Simulation summary

| formula | case | functional | remark | hole capture barrier from Marcus theory (initial charge state +2) [eV] |
|---|---|---|---|---|
| 4H-SiC | Ti_i, net magnetization 1 μB (q = +3), 2 μB (q = +2) | HISS | the carrier changes its orbital on the way; such barriers missed their lab check, and real ones can be far lower | 0.11 |